ditin trisulfide (#164) by optB86b-vdW → density 4.75 g/cm³, energy above competing phases 51 meV/atom, states at Fermi level 0.26 per eV per atom; vs measured: Sn2S3 (ottemannite, Pnma): density 4.806 g/cm³ (calculated from X-ray cell)
gallium(II) oxide (#44) by r2SCAN+rVV10 → magnetic moment 0.0 μB per atom
Zn₂AsI (#122) by r2SCAN → volume 27 Å³ per atom
LuPtSi₂ (#63) by r2SCAN → root-mean-square Fermi velocity 7.10 10⁵ m/s, plasma frequency along a 5.62 eV, plasma frequency along b 3.48 eV, plasma frequency along c 4.85 eV
Ti4Cd3 (I4/mmm), (001) surface by PBEsol → surface energy 1.5 J/m²
defect chalcopyrite CdAl2Te4 (I-4) by r2SCAN+rVV10 → volume 32 Å³ per atom
CoPd₂Te₂ (#72) by the Boltzmann equation for a metal (on r2SCAN's electron-phonon coupling, with PBEsol's spin-orbit correction) → mean free path of electrons at 300 K in r2SCAN, with any correction for spin-orbit coupling 12.0 nm, phonon-limited resistivity at 300 K 22.02 μΩ cm, resistivity at 300 K of a square wire 8 nm wide in r2SCAN, with any correction for spin-orbit coupling 28.4 μΩ cm, Drude lifetime of the electrons at 300 K in r2SCAN, with any correction for spin-orbit coupling 22.7 fs, ratio of the highest to the lowest resistivity by direction in r2SCAN, with any correction for spin-orbit coupling 1.50, phonon-limited resistivity at 300 K along the best direction in r2SCAN, with any correction for spin-orbit coupling 17.33 μΩ cm
Sc₄SeS₃ (#65) by r2SCAN → formation energy -2.0 eV per atom
Al2TeO6 (P42/mnm) by Boltzmann equation in r2SCAN → share of the lattice thermal conductivity that is tunnelling between modes at 300 K by the Boltzmann equation in r2SCAN 1.24 %, ratio of the best direction's lattice thermal conductivity to the worst's at 300 K by the Boltzmann equation in r2SCAN 1.15, lattice thermal conductivity in r2SCAN at 300 K in the worst direction 31.0 W/(m K), mean width of the phonons, as a share of their frequency, at 300 K by the Boltzmann equation in r2SCAN 0.61 %, mean lattice thermal conductivity at 300 K by the Boltzmann equation in r2SCAN 32.55 W/(m K)
Ir₂MnGa (#225) by r2SCAN → largest atomic moment 3.74 μB, magnetisation 0.00 T, size of the spin polarisation at Fermi level 0.00 %, lead of parallel spins over the best other order -40 meV per magnetic atom
germanium monoselenide (#63) by Boltzmann equation in r2SCAN+D4 → share of the lattice thermal conductivity that is tunnelling between modes at 300 K by the Boltzmann equation in r2SCAN 1.26 %, mean width of the phonons, as a share of their frequency, at 300 K by the Boltzmann equation in r2SCAN 1.66 %
β-TaON (P21/c), temperature: 300, mass of: Ta, mass: 92.9 by Boltzmann equation in the hybrid HSE06, with Ta's mass set to 92.9 → mean lattice thermal conductivity at 300 K by the Boltzmann equation in HSE06, with one element's mass changed 25.94 W/(m K), lattice thermal conductivity in its best direction at 300 K by the Boltzmann equation in HSE06, with one element's mass changed 26.95 W/(m K), lattice thermal conductivity in its worst direction at 300 K by the Boltzmann equation in HSE06, with one element's mass changed 24.64 W/(m K), ratio of the best direction's lattice thermal conductivity to the worst's at 300 K by the Boltzmann equation in HSE06, with one element's mass changed 1.09, mean lattice thermal conductivity with one isotope of each element at 300 K by the Boltzmann equation in HSE06, with one element's mass changed 25.96 W/(m K), mean width of the phonons, as a share of their frequency, at 300 K by the Boltzmann equation in HSE06, with one element's mass changed 0.87 %
Sr₂Cu₂CoO₂Se₂ (#139), gap: HSE06, wavelength: 193, thickness: 500 by r2SCAN+rVV10 with independent particles and HSE06's gap → spread of the onset of absorption between polarisations 0.41 eV, absorption coefficient at 193 nm 81.84 per μm, limiting solar efficiency of a film 500 nm thick 13.7 %, electronic permittivity by independent particles 6.34
LaHfSbO₆ (#149) by r2SCAN → theoretical band gap 4.1 eV
Ti2AlB2 (P-6m2) by r2SCAN → phonon-limited resistivity at 300 K 14 μΩ cm
germanium monotelluride (#62) by r2SCAN's bands fitted to HSE06's (with spin-orbit coupling) → band gap of the bands used, in HSE06 with spin-orbit coupling 0.57 eV
TmTaB₄ (#191) by r2SCAN → ratio of the second-greatest to the greatest of the three principal plasma energies 1, share of sunlight that a flat surface absorbs 45 %, transmittance of daylight through a film 10 nm thick 22 %, plasmonic quality −ε1/ε2 at 633 nm 0.00, reflectance at 633 nm 55 %, contrast of the reflectance between polarisations at 633 nm 0 points
TlBiO3 (R3c) by r2SCANh → theoretical band gap 2.8 eV
WC-type tungsten mononitride by PBEsol → formation energy -0.3 eV per atom; vs measured: formation enthalpy -24.5 kJ/mol, or -0.127 eV/atom (δ, WC-type, 298 K)
Er₂Sc₃S₆ (#12) by r2SCAN → density 4.93 g/cm³, energy above competing phases -2 meV/atom, states at Fermi level 0.42 per eV per atom
BaCaTi₂O₆ (#107) by HSE06 → theoretical least direct gap 3.55 eV
Ti₂WCo₉ (#160) by revTPSS → theoretical band gap 0.0 eV
In5Te (Cm) by r2SCAN+rVV10 → theoretical band gap 0.0 eV
Sr₂In₂SnS₇ (#11) by HSE06 with spin-orbit coupling where it matters, at 300 K → density-of-states mass of the electrons in HSE06 1.37 mₑ